Computed values

formula  space group  case  functional  remark  result
Sc₄FeCo₃  I4/mmm  Rh substituting for Co (site 1 of 2), substitution level 1/12  AM05  doubtful: it includes the strain energy of another functional's geometry  ΔE_sub -1.16 eV
BaPt₃Cu₂  P6/mmm  -  HSE06 hybrid DFT  -  average DOS within approximately ±0.4 eV of the Fermi level 0.254 states/eV per atom
Au₂AgZn₄  R3̄m  (0001)-oriented surface, slab thickness = 6.9 Å  r²SCAN+SOC  -  calculated energy band gap 0.00 eV
Ta₅W  Cmmm  (100)-oriented surface, slab thickness = 13.8 Å  DFT (PBEsol)  -  WF 4.84 eV
Zr₂FeAl₃  R3̄m  Sc substituting for Zr, substitution level 1/8  r2SCAN meta-GGA  doubtful  total magnetization of the cell 6.511 Bohr magnetons
Au₈Al₃  R3̄c  -  optPBE-vdW  -  average DOS within approximately ±0.4 eV of the Fermi level 0.203 states/eV per atom
Y₃Pt₂AgIn₃  P6̄2m  (101̄0)-oriented surface, slab thickness = 13.3 Å  r2SCAN meta-GGA  -  average nearest-neighbour interatomic distance 2.855 Å; film thickness (nucleus to nucleus) 11.79 Å; shortest nearest-neighbor distance 2.813 Å
scandium sesquitelluride  P1̄  -  HSE06 hybrid DFT  -  calculated widest gap in the density of states around E_F 0.838 eV; calculated energy of the lowest unoccupied state relative to the highest occupied state 0.838 eV
Cd₃Ga₂HfO₈  P1  Cu substituting for Cd (site 3 of 3), substitution level 1/6  HISS  -  calculated widest gap in the density of states around E_F 3.633 eV; calculated energy of the lowest unoccupied state relative to the highest occupied state 3.633 eV; total magnetization of the cell 1 Bohr magnetons; maximum spin magnetic moment on a single atom 0.809 Bohr magnetons
Nb2FeNiSn2  I-42d  -  MACE-MPA-0 (machine-learned potential)  -  cell volume per atom 17.7 Å^3/atom
WRu₃Ge₄  R3  -  r2SCAN meta-GGA  -  cell volume per atom 14.6 Å^3/atom
SrPtNiGa₂  Cmme  Au substituting for Ni, substitution level 1/6  r2SCAN meta-GGA  -  average DOS within approximately ±0.4 eV of the Fermi level 0.500 states/eV per atom
Ge₃Si₂  I4̄m2  neutral Si self-interstitial, 30-atom host supercell, Si-rich regime  DFT (PBEsol)  doubtful  ΔE_f 3.37 eV
ZrTi₂Ni₄Si₄  Immm  -  PET-OMat-S (machine-learned potential)  -  aggregate shear-wave velocity V_S 3.999 km/s; θ_D from the mean sound velocity 557.1 K
Rh4ScSn7  Immm  close pair  DFT (PBEsol)  -  average DOS within approximately ±0.4 eV of the Fermi level 0.419 states/eV per atom; energy change ΔE on forming the pair from isolated defects 0.078 eV
Co₂NiAg  I4/mmm  Pb substituting for Ag, substitution level 1/9  r2SCAN meta-GGA  -  a 3.590 Å; lattice parameter c 7.813 Å; mean distance between the dopant and its 12 nearest neighbours 2.668 Å; per-atom volume change ΔV/V_0 1.278 %
PtAg₃  Pm3̄m  Co substituting for Pt, substitution level 1/8  DFT (PBEsol)  -  average DOS within approximately ±0.4 eV of the Fermi level 0.432 states/eV per atom; spin polarisation near the Fermi level -26.75 %; total magnetization of the cell 1.766 Bohr magnetons; maximum spin magnetic moment on a single atom 1.863 Bohr magnetons
YTiSi₂O₇  C2  -  r2SCAN meta-GGA  -  a 6.643 Å; lattice constant b 8.586 Å; lattice parameter c 4.643 Å; conventional unit-cell parameter β 100.5 degrees
PdIn4  P4/nbm  (001) surface, 11.6 Å film  DFT-LDA  -  average DOS within approximately ±0.2 eV of the Fermi level 0.383 states/eV per atom
silicon ditelluride  -  Sn substituting for Si in a sheet, substitution level 1/8  TM  doubtful: it includes the strain energy of another functional's geometry  ΔE_sub -0.11 eV
SrTa₂V₂O₁₁  Cm  Zr substituting for vanadium (site 2 of 2), substitution level 1/4  DFT (PBEsol)  -  calculated energy of the lowest unoccupied state relative to the highest occupied state 0.674 eV
Na₂YScSe₄  P2/m  neutral Y-on-Na antisite defect (site 1 of 2), pure-element reservoirs, 32-atom supercell  DFT-LDA  doubtful: it includes the strain energy of another functional's geometry  ΔE_f -0.47 eV
hexagonal magnesium boronitride  -  -  PBE0  -  calculated widest gap in the density of states around E_F 3.305 eV; calculated energy of the lowest unoccupied state relative to the highest occupied state 3.305 eV
Pb₃SnS₃Se  R3m  (112̄0)-oriented surface, slab thickness = 8.4 Å  HISS+SOC  doubtful: it includes the strain energy of another functional's geometry  surface energy 0.10 J/m²
1T-tantalum disulphide  P3̄m1  Ga substituting for Ta, substitution level 1/9  optB88-vdW  doubtful: it includes the strain energy of another functional's geometry  ΔE_sub 2.01 eV
TaMoCo5Pt  P1  -  r2SCAN meta-GGA  doubtful  cell volume per atom 12.4 Å^3/atom
CdZnTe₂  P4̄m2  neutral interstitial O atom, 32-atom simulation cell  DFT (PBEsol)  -  calculated widest gap in the density of states around E_F 0.903 eV; calculated energy of the lowest unoccupied state relative to the highest occupied state 0.903 eV
Ti₅NbCo₄  P4/mmm  -  PET-OMat-S (machine-learned potential)  -  enthalpy of formation -0.31 eV/atom
Ca₂RuSi₂  C2/m  (010)-oriented surface, slab thickness = 8.5 Å  r²SCAN+rVV10  doubtful: it includes the strain energy of another functional's geometry  surface energy 1.44 J/m²
Na₅Co₂S₄Br  I4mm  neutral Na-site vacancy (14-fold site), 36-atom simulation cell  DFT (PBEsol)  -  mean outward relaxation of the nearest neighbours around the defect -0.028 Å; max. displacement of host atoms 0.177 Å
PbCdSn₂S₄  Pm  free-standing 2D crystal, 1 layer thick  HISS  doubtful  valence band maximum below the vacuum level 3.66 eV
PbBi₃Fe₃TiO₁₂  P1  neutral O-site vacancy (site 10 of 12), 40-atom simulation cell  r2SCAN meta-GGA  not the ground state  total magnetization of the cell 28 Bohr magnetons; maximum spin magnetic moment on a single atom 3.794 Bohr magnetons